r2SCAN run on amorphous ternary oxide containing gallium and zinc in a mole ratio of 1 to 5, Zn atom (bonded to 4 O; 3.36 Å from the defect) at interstitial H (charge -1; as H on metal; nearest metals Zn at 1.6 Å, Zn at 1.8 Å, Zn at 1.9 Å, Zn at 3.3 Å and Zn at 3.4 Å) (remark: not checked against measurements; a learned potential made the glass; usually not the lowest form at this charge; without the cell's charged background, about 0.2 eV higher per unit of positive charge; with the core hole its sign may differ) finished: initial-state Zn 1s binding energy relative to the average for zinc in the defect-free film = -0.72 eV, Zn 1s binding energy shift without final-state effects, relative to the same atom in the absence of the defect = -0.38 eV